Task: estimate the transition-state theory on r²SCAN+rVV10 result for the reaction [CH3S]* + Mo(CO)6 → [CH3S]Mo(CO)5* + CO at a full inhibitor layer of methanethiol (bound by MeSH → CH3S* + ½ H2; 6.2 per nm²) on TiN(100) (clean surface) (1.78 nm² slab cell, gas phase at 10 Pa) (remark: not checked against measurements; from a constrained structure, not a true saddle; with estimated vibrations).
Answer: Arrhenius activation energy of the reaction from the adsorbed state (250 °C) 1.62 eV, log10 of the prefactor of the reaction from the adsorbed state in s⁻¹ (250 °C) 10.6, log10 of the rate constant of the reaction from the adsorbed state in s⁻¹ (250 °C) -5.0, log10 of the reverse rate constant in s⁻¹ (250 °C) 5.1 and log10 of the reaction probability per collision (250 °C) -18.4

Task: estimate the transition-state theory on rev-vdW-DF2//r²SCAN+rVV10 result for the reaction Rh(acac)3 → C15H20O6Rh* + H* (by C-H scission; Rh(acac)3 = tris(acetylacetonato)rhodium) at a full inhibitor layer of aniline (bound by aniline → C6H6N* + ½ H2; 1.9 per nm²), less one molecule per cell, on pristine Ru(0001) (1.57 nm² slab cell, gas phase at 10 Pa) (remark: not checked against measurements; with estimated vibrations).
Answer: Arrhenius activation energy of the reaction from the adsorbed state (250 °C) 0.26 eV, log10 of the rate constant of the reaction from the adsorbed state in s⁻¹ (250 °C) 10.6, log10 of the reverse rate constant in s⁻¹ (250 °C) 7.4 and log10 of the reaction probability per collision (250 °C) 0.0

Q: What does transition-state theory on optB88-vdW//r²SCAN+rVV10 give for the reaction MoOF3* + H2 → MoHOF2* + HF on AlN(0001) with 0.75 ML NH2 and 0.25 ML NH3 on the surface Al atoms, after the reaction N-H* + MoOF4 → N-MoOF3* + HF (1.00 nm² slab cell, gas phase at 10 Pa) (remark: not checked against measurements; the polar slab has an unscreened field; the precursor's own reaction is doubtful; the reference surface relaxed to a lower form)?
A: The Arrhenius activation energy of the reaction from the adsorbed state (250 °C) is 1.39 eV, the log10 of the rate constant of the reaction from the adsorbed state in s⁻¹ (250 °C) is -3.3, the log10 of the reverse rate constant in s⁻¹ (250 °C) is 9.7, the Arrhenius activation energy of desorption of the gaseous product (250 °C) is 0.46 eV, the log10 of the rate constant of desorption of the gaseous product in s⁻¹ (250 °C) is 10.6 and the log10 of the reaction probability per collision (250 °C) is -16.4.

Q: What does transition-state theory on optB88-vdW//r²SCAN+rVV10 give for the reaction [C2H6N]* + Ru(EtCp)2 → EtCp* + [C2H6N]Ru(EtCp) (Ru(EtCp)2 = bis(ethylcyclopentadienyl)ruthenium) at a full inhibitor layer of (dimethylamino)trimethylsilane (bound by SiMe3(NMe2) → SiC3H9* + C2H6N*; 0.8 per nm²) on bare amorphous HfO2 (1.19 nm² cell, gas at 10 Pa) (remark: not checked against measurements; an unconfirmed saddle; one patch of a glass that a learned potential made; with estimated vibrations)?
A: The Arrhenius activation energy of the reaction from the adsorbed state (250 °C) is 3.56 eV, the log10 of the rate constant of the reaction from the adsorbed state in s⁻¹ (250 °C) is -20.4 and the log10 of the reaction probability per collision (250 °C) is -27.2.

Task: estimate the transition-state theory on optB88-vdW//r²SCAN+rVV10 result for the reaction Co(C5H5)* + H2 → CoH* + CpH on amorphous Si3N4 with 4.3 NH2 and 4.3 NH per nm², carrying the product of N-H* + CoCp2 → N-Co(C5H5)* + CpH (1.16 nm² slab cell, gas phase at 10 Pa) (remark: not checked against measurements; a bond of the adsorbed molecule is much longer than in the gas; includes a rearrangement of the surface; its edge-sharing tetrahedra may be unusually reactive; one patch of a glass that a learned potential made; the precursor's own reaction is doubtful; the reference surface relaxed to a lower form; the slab has a lower form).
Answer: Arrhenius activation energy of the reaction from the adsorbed state (250 °C) 0.64 eV and log10 of the rate constant of the reaction from the adsorbed state in s⁻¹ (250 °C) 7.1

Q: What does transition-state theory on optB88-vdW//r²SCAN+rVV10 give for the reaction O-H* + ZnEt2 → O-ZnEt* + C2H6 (ZnEt2 = diethylzinc) at a full inhibitor layer of aniline (bound by aniline + OH* → C6H6N* + H2O; 4.5 per nm²), less one molecule per cell, on OH-terminated amorphous Al2O3 (7.2 OH nm⁻²) (1.11 nm² slab cell, gas phase at 10 Pa) (remark: not checked against measurements; crowded by its periodic images; one patch of a glass that a learned potential made; the slab has a lower form; with estimated vibrations)?
A: The Arrhenius activation energy of the reaction from the adsorbed state (250 °C) is 0.89 eV and the log10 of the rate constant of the reaction from the adsorbed state in s⁻¹ (250 °C) is 2.3.

Task: estimate the transition-state theory on HSE06-D3(BJ)//r²SCAN+rVV10 result for the reaction CCTBA → Co2(CO)5(C6H10)* + CO (CCTBA = dicobalt hexacarbonyl tert-butylacetylene) on SiOCH model surface of methylated a-SiO2 (2.8 Si-CH3/nm², 1.4 OH/nm²) (1.45 nm² slab cell, gas phase at 10 Pa) (remark: r2SCAN+rVV10 missed its lab check on sticking probabilities; from a constrained structure, not a true saddle; one patch of a glass that a learned potential made; the slab may have a lower form; with estimated vibrations).
Answer: Arrhenius activation energy of the reaction from the adsorbed state (250 °C) 1.40 eV, log10 of the rate constant of the reaction from the adsorbed state in s⁻¹ (250 °C) -2.1 and log10 of the reaction probability per collision (250 °C) -13.5

Q: What does transition-state theory on rev-vdW-DF2//r²SCAN+rVV10 give for the reaction [C4H9S]* + HfCl4 → Cl* + [C4H9S]HfCl3* at a full inhibitor layer of butanethiol (bound by BuSH → C4H9S* + ½ H2; 5.3 per nm²), less one molecule per cell, on W(110), with half a layer of O in threefold hollows (2×1) (1.70 nm² cell, gas at 10 Pa) (remark: not checked against measurements; from a constrained structure, not a true saddle; the reference layer relaxed to a lower form; the top may be a constrained point on the way into the layer; with estimated vibrations)?
A: The Arrhenius activation energy of the reaction from the adsorbed state (250 °C) is 1.36 eV, the log10 of the rate constant of the reaction from the adsorbed state in s⁻¹ (250 °C) is -0.4, the log10 of the reverse rate constant in s⁻¹ (250 °C) is -1.1 and the log10 of the forward rate per site in s⁻¹, ignoring the reverse reaction (250 °C) is -9.6.

Q: What does transition-state theory on optB88-vdW//r²SCAN+rVV10 give for the reaction C5H4N* + H2 → pyridine + H* at a full inhibitor layer of pyridine (bound by pyridine → C5H4N* + H*; 3.8 per nm²) on bare C54-TiSi2(001) slab (1.57 nm² slab cell, gas phase at 10 Pa) (remark: r2SCAN+rVV10 missed its lab check on layers' densities and losses; a higher saddle may lie on the way; may be too slow, as its settled product isn't used; other bonds change too; the slab has a lower form)?
A: The Arrhenius activation energy of the reaction from the adsorbed state (250 °C) is 1.35 eV, the log10 of the rate constant of the reaction from the adsorbed state in s⁻¹ (250 °C) is 0.1, the log10 of the reverse rate constant in s⁻¹ (250 °C) is 5.8 and the log10 of the reaction probability per collision (250 °C) is -16.6.

Task: estimate the transition-state theory on rev-vdW-DF2//r²SCAN+rVV10 result for the reaction Si-H* + Ru(tmm)(CO)3 → Si-Ru(CO)3(tmm·H)* (Ru(tmm)(CO)3 = tricarbonyl(trimethylenemethane)ruthenium) at a full inhibitor layer of butanethiol (bound by BuSH + NH2* → C4H9S* + NH3; 3.4 per nm²) on Si(100)(2×1) saturated with one NH2/H pair per dimer (all NH2 on one side of the row) (1.18 nm² slab cell, gas phase at 10 Pa) (remark: not checked against measurements; an unconfirmed saddle; with estimated vibrations).
Answer: Arrhenius activation energy of the reaction from the adsorbed state (250 °C) 1.65 eV, log10 of the rate constant of the reaction from the adsorbed state in s⁻¹ (250 °C) -3.6, log10 of the reverse rate constant in s⁻¹ (250 °C) 4.7 and log10 of the forward rate per site in s⁻¹, ignoring the reverse reaction (250 °C) -14.1

Task: estimate the transition-state theory on rev-vdW-DF2//r²SCAN+rVV10 result for the reaction [C4H9S]* + Ru(dmpd)2 → dmpd* + [C4H9S]Ru(dmpd) (Ru(dmpd)2 = bis(2,4-dimethylpentadienyl)ruthenium) at a full inhibitor layer of butanethiol (bound by BuSH → C4H9S* + ½ H2; 6.1 per nm²) on pristine Cu(111) (1.48 nm² slab cell, gas phase at 10 Pa) (remark: not checked against measurements; a surface atom is drawn up, over an unknown barrier; an inhibitor lifts off the surface, over an unknown barrier; from a constrained structure, not a true saddle; includes a rearrangement of the surface; with estimated vibrations).
Answer: Arrhenius activation energy of the reaction from the adsorbed state (250 °C) 3.41 eV, log10 of the rate constant of the reaction from the adsorbed state in s⁻¹ (250 °C) -18.5 and log10 of the reaction probability per collision (250 °C) -34.8

Task: estimate the transition-state theory on rev-vdW-DF2//r²SCAN+rVV10 result for the reaction MoO2Cl2 → MoO2Cl* + Cl* at a full inhibitor layer of (dimethylamino)trimethylsilane (bound by SiMe3(NMe2) → SiC5H14N* + ½ H2; 2.0 per nm²) on β-Mo2N-type W2N(001), tetragonal, bare (1.46 nm² slab cell, gas phase at 10 Pa) (remark: not checked against measurements; from a constrained structure, not a true saddle; its electronic state is in doubt; the slab has a lower form; with estimated vibrations).
Answer: Arrhenius activation energy of the reaction from the adsorbed state (400 °C) 1.18 eV, log10 of the rate constant of the reaction from the adsorbed state in s⁻¹ (400 °C) 4.4, log10 of the reverse rate constant in s⁻¹ (400 °C) 5.3 and log10 of the forward rate per site in s⁻¹, ignoring the reverse reaction (400 °C) 3.9

Task: estimate the transition-state theory on r²SCAN+rVV10 result for the reaction Ru(EtCp)(dmpd) → C14H19Ru* + H* (by C-H scission; Ru(EtCp)(dmpd) = (2,4-dimethylpentadienyl)(ethylcyclopentadienyl)ruthenium) on pristine Pt(111) (1.07 nm² slab cell, gas phase at 10 Pa) (remark: this method missed its lab check on sticking probabilities; a higher saddle may lie on the way; crowded by its periodic images; its electronic state is in doubt; the adsorbed molecule has a nearly broken bond).
Answer: Arrhenius activation energy of the reaction from the adsorbed state (250 °C) 0.84 eV, log10 of the prefactor of the reaction from the adsorbed state in s⁻¹ (250 °C) 13.7 and log10 of the rate constant of the reaction from the adsorbed state in s⁻¹ (250 °C) 5.6

Task: estimate the transition-state theory on optB88-vdW//r²SCAN+rVV10 result for the reaction O-H* + MoO2Cl2 → O-MoO2Cl* + HCl at a full inhibitor layer of 3-hexyne (bound by hexyne + H* → C6H11*; 2.7 per nm²) on amorphous WO3 with 4.1 OH per nm² (a model of tungsten's native oxide) (1.46 nm² cell, gas at 10 Pa) (remark: not checked against measurements; from a constrained structure, not a true saddle; one patch of a glass that a learned potential made; with estimated vibrations).
Answer: Arrhenius activation energy of the reaction from the adsorbed state (400 °C) 1.61 eV, log10 of the rate constant of the reaction from the adsorbed state in s⁻¹ (400 °C) -0.3, log10 of the reverse rate constant in s⁻¹ (400 °C) 8.5 and log10 of the reaction probability per collision (400 °C) -12.8

Q: What does transition-state theory on optB88-vdW//r²SCAN+rVV10 give for the reaction Ru(Et-chd)* + H2 → Ru(H2)* + Et-chd (with the co-reactant's H-H bond parted) on amorphous Ta2O5 with 4.7 OH per nm², carrying the product of Ru(PhEt)(Et-chd) → RuC8H12* + C8H10* (and then C8H10 leaves to the gas) (1.27 nm² slab cell, gas phase at 10 Pa) (remark: not checked against measurements; a barrierless path may exist; a higher saddle may lie on the way; a lower path may exist; includes a rearrangement of the surface; one patch of a glass that a learned potential made; the precursor's own reaction is doubtful; the slab has a lower form)?
A: The Arrhenius activation energy of the reaction from the adsorbed state (250 °C) is 1.31 eV and the log10 of the rate constant of the reaction from the adsorbed state in s⁻¹ (250 °C) is 0.7.

Task: estimate the transition-state theory on optB88-vdW//r²SCAN+rVV10 result for the reaction MoH(C5H5)2* + H2 → MoH2(C5H5)2* + H* (with that H on an atom that held the fragment, and then MoC10H12 leaves to the gas) on amorphous TiO2 with 4.1 OH per nm², carrying the product of O-H* + MoCp2H2 → O-MoH(C5H5)2* + H2 (1.46 nm² cell, gas at 10 Pa) (remark: not checked against measurements; an approximate top, which may be no true saddle; one patch of a glass that a learned potential made; with estimated vibrations).
Answer: Arrhenius activation energy of the reaction from the adsorbed state (250 °C) 0.74 eV, log10 of the rate constant of the reaction from the adsorbed state in s⁻¹ (250 °C) 4.2, log10 of the reverse rate constant in s⁻¹ (250 °C) 2.8 and log10 of the reaction probability per collision (250 °C) -7.9